DFT results

Calculations on ordered ScSi0.5Ge0.5Se3 (R3, #146) ((0001)-plane biaxial strain: -4.5%, cell clamped out of plane) with PBE0 yield a calculated smallest valence-to-conduction band gap at the same k-point of 2.667 eV. Calculations on CsRb2At3 (P-3m1, #164) (+1% (0001) biaxial strain) with DFT (LDA) yield a calculated smallest valence-to-conduction band gap at the same k-point of 2.928 eV. Calculations on H5NI2 (Imm2) with HSE06+D3 yield a calculated smallest valence-to-conduction band gap at the same k-point of 4.678 eV. Calculations on CrF6 (R-3) (at 2 GPa) with r2SCAN+rVV10 (remark: doubtful) yield a calculated smallest valence-to-conduction band gap at the same k-point of 2.141 eV. With r2SCANh, we obtain for Fr2Ga2Sb2O (C2/m, #12) a calculated smallest valence-to-conduction band gap at the same k-point of 1.123 eV. Calculations on Ti2Si3C5 (P3m1, #156) (cell parameters taken from W2Si3C5) with DFT-HSE06 yield a calculated smallest valence-to-conduction band gap at the same k-point of 1.081 eV. Calculations on Sr3Ca3GeO8 (C2/m, #12) with M06-2X yield a calculated smallest valence-to-conduction band gap at the same k-point of 6.198 eV. With TASK, we obtain for AgSbF4 (P4/mmm, #123) a calculated smallest valence-to-conduction band gap at the same k-point of 3.220 eV. With r2SCANh, we obtain for ordered AlP0.4As0.2Sb0.4 (R3m, #160) (cell parameters taken from Ga5P2AsSb2) a calculated smallest valence-to-conduction band gap at the same k-point of 1.433 eV. With DFT-PBEsol, we obtain for ordered AgSn0.5Ge0.5Br3 (R3, #146) a calculated smallest valence-to-conduction band gap at the same k-point of 1.950 eV. Calculations on 10H-ZnS ((11-20)-plane biaxial strain: +1.5%, cell clamped out of plane) with DFT-HSE06 yield a calculated smallest valence-to-conduction band gap at the same k-point of 3.204 eV. In the lab, unstrained ZnS (cubic, F-43m) shows a band gap of 3.8 eV (single crystal). With DFT-HSE06, we obtain for ordered Hg0.375Zn0.625S0.625Se0.375 (P3m1, #156) (-1.2% (0001) biaxial strain) a calculated smallest valence-to-conduction band gap at the same k-point of 0.672 eV, a strain energy E_s of 2.309 meV atom⁻¹ and an average in-plane stress (σ_xx + σ_yy)/2 (tensile > 0) of -1.347 GPa.